First-principles data

| Formula | System | Functional | Remark | Isotropic ¹³⁹La hyperfine coupling a [MHz] | Axial ¹³⁹La hyperfine coupling b (A∥ = a + 2b) [MHz] |
|---|---|---|---|---|---|
| A-type La<sub>2</sub>O<sub>3</sub> | germanium dopant on a lanthanum site, charge 0, spin 1/2, about C3v symmetry, nucleus: La with 7 O at 2.39 to 2.74 Å, 5.78 Å from the atom with the most spin, mean of 3 alike | DD-PBE0 on HSE06 geometries | this charge is never the stable one; the isotropic part lacks core polarization | 7.20 | 0.45 |